At the PET-OMat-S (machine-learned potential) level, Ti2WSi3C6 in P3m1 shows a bulk modulus K of 187 GPa.
At the DFT-r2SCAN level, LiAgPb2S3 in Cm shows a bulk modulus K of 29 GPa.
According to MACE-MPA-0 (machine-learned potential), Nb2Ru in P-3m1 has a bulk modulus K of 230 GPa.
According to MACE-MPA-0 (machine-learned potential), In7NP6 in R3m has a bulk modulus K of 70 GPa.
According to PET-OMat-S (machine-learned potential), MgScPdNi in F-43m has a bulk modulus K of 102 GPa.
According to PET-OMAD-S (machine-learned potential), Ba10N4SeS3 in P1 has a bulk modulus K of 35 GPa.
According to EAM (force field), Ni6PtPd in Cm has a bulk modulus K of 192 GPa.
At the MACE-MPA-0 (machine-learned potential) level, InBPAs in Pmn21 shows a bulk modulus K of 64 GPa.